DFT results

1. amorphous Si63B22Zn15 oxide: r2SCAN+rVV10 (remark: a learned potential made the glass) harmonic heat capacity at 500 K 0.920 J/(g K), harmonic heat capacity at 600 K 0.982 J/(g K)
2. a-Zr$_{66.7}$Co$_{33.3}$: r2SCAN meta-GGA (remark: a learned potential made the glass) mass density 7.16 g/cm^3